DFT results

Mo4GaSe8 (space group F-43m), -1.2% biaxial strain in the (110) plane by PBEsol (remark: doubtful) → density of states N(E) averaged over approximately E<sub>F</sub> ± 0.4 eV 0.354 states/eV per atom, DOS spin polarization near E<sub>F</sub> -20.22 %